{"compound": "La2Ru3CoGa4", "space_group": "P-4m2", "method": "r²SCAN", "bulk modulus [GPa]": 111}
{"compound": "ZrIr2Si3", "space_group": "I4/mmm", "method": "GGA-PBEsol", "average volume per atom [A^3/atom]": 15.9}
{"compound": "AgCo4", "space_group": "I4/m", "method": "MS1", "net spin moment [Bohr magnetons per atom]": 1.43}
{"compound": "Rb2CoF6", "space_group": "Fm-3m", "method": "r²SCAN", "net spin moment [Bohr magnetons per atom]": 0.56}